Calculated properties

Compound & Symmetry & System & Functional & Remark & Result \\
\hline
non-crystalline In-Zn oxide of metal composition In:Zn = 1:1 & - & Zn atom (neighbours O at 1.97, 1.99, 2.17 and 2.24 Å; H at 1.68 Å; nearest metal Zn at 2.83 Å; 1.68 Å from the defect) at interstitial H (charge -1; as H on metal; nearest metals Zn at 1.7 Å, In at 1.8 Å, Zn at 2.7 Å, Zn at 2.8 Å and Zn at 2.8 Å) & HSE06 ΔSCF on r²SCAN geometries & not checked against measurements; a learned potential made the glass; usually not the lowest form at this charge; without the cell's charged background, about 0.2 eV higher per unit of positive charge & core-electron binding energy shift ΔCEBE of Zn 2p from the Zn mean in the defect-free film 0.14 eV \\
a-SiO$_2$ (4.1 Si-CH$_3$/nm²) & - & C atom (in a molecule with no bond to the surface; bonded to 2 O and C) of intact adsorbed CF3COOH, areal coverage of 0.69 per square nanometer & r²SCAN ΔSCF on r²SCAN+rVV10 geometries & not checked against measurements; one small patch, and a learned potential made the glass; less sure, as electrons probably drifted into a level that the hole pulls down & ΔE$_B$(C 1s) relative to C coordinated by 2 O and one C in CF$_3$COOH gas -1.62 eV; ΔBE_final-state(C 1s) vs. C bonded to 2 O and C in CF$_3$COOH(g) -1.03 eV \\
diamond cubic Si & Fd-3m & In on Si's site next to interstitial Si, charge 0, spin 1/2, about Cs symmetry, nucleus: Si with 4 Si at 2.35 to 2.37 Å, 2.8 Å from the atom with the most spin & HSE06 hybrid DFT & probably depends on the cell's size; the isotropic part lacks core polarization & ²⁹Si A-tensor principal component of least magnitude -87.0 MHz; intermediate-magnitude principal value of the ²⁹Si hyperfine tensor -87.7 MHz; silicon-29 hyperfine interaction along the principal axis of strongest coupling -87.9 MHz \\
the gas-phase reaction SiMe2(NMe2)2 + HF → SiMe2F(NMe2) + HNMe2 & - & - & CCSD(T)//PBE0-D3(BJ) & not checked against measurements & enthalpy of reaction at 298 K -91.3 kJ/mol \\
amorphous 1:3:2 indium-gallium-zinc oxide & - & O atom (neighbours Ga at 1.84 Å (which has 4 O), In at 2.09 Å (5 O), In at 2.16 Å (6 O)), quenched, defect-free, sample ID 3, 1 eV broadening applied, energy calibrant: measured ZnO peak & r²SCAN with half a core hole & not checked against measurements; a learned potential made the glass & cross section at the 1st of 3 maxima in the O K-edge NEXAFS spectrum 0.72 Mb; X-ray absorption cross-section σ at the 2nd of 3 O K-edge peaks 0.80 Mb; absolute height of the 3rd of 3 oxygen K-edge absorption peaks 1.05 Mb \\
reaction Rh(EtCp)(chd)* → Rh(cyclo[CH2CHCHCHCHCH])(EtCp)* + H* on Rh(111) & - & chd: 1,3-cyclohexadiene & RPBE//rev-vdW-DF2 & the reactant is unbound in this method, so this means little & forward barrier E$_a$,fwd, referenced to the adsorbed reactant 0.61 eV \\
bare (110) face of W & - & one impact of a neutral 5 eV F atom, normally incident on a substrate at 0 K, aimed 0.1 Å off the outermost tungsten atom, along a line 0.10 Å from top-layer tungsten and 1.48 Å from tungsten 2.1 Å beneath the top, depths from the outermost substrate atom, negative on the vacuum side & r²SCAN molecular dynamics & the total energy wasn't well conserved; one trajectory, not a mean & E$_{kin}$,proj(t = 1.1 fs) 6.87 eV; E$_{kin}$,proj(t = 8.3 fs) 8.34 eV; E$_{kin}$,proj(t = 14.9 fs) 9.29 eV; E$_{kin}$,proj(t = 21.4 fs) 0.12 eV; E$_{kin}$,proj(t = 26.1 fs) 6.07 eV; E$_{kin}$,proj(t = 33.5 fs) 6.90 eV \\
one Rb interstitial in carbon-doped oxide (SiCOH) with one in four bridges being CH$_2$ & - & Fermi energy at midgap & DD-PBE0 on r²SCAN geometries & not checked against measurements; the glass is a bond-switching model & energetically favored charge state 1 e \\